First-principles data

| crystal | space group | method | V/N [Å^3/atom] |
|---|---|---|---|
| In2SbAs | P-4m2 | PET-OMat-S (machine-learned potential) | 33.0 |